- diamond cubic Si (space group Fd-3m), Mn on Si's site, charge 0, spin 3/2, about C3v symmetry, nucleus: Si with 4 Si at 2.33 to 2.36 Å, 3.85 Å from the atom with the most spin, mean of 3 alike: HSE06 (remark: may be spin-contaminated; the isotropic part lacks core polarization) isotropic ²⁹Si hyperfine parameter A_iso -2.95 MHz, silicon-29 dipolar hyperfine coupling constant (A∥ − A_iso)/2 -0.29 MHz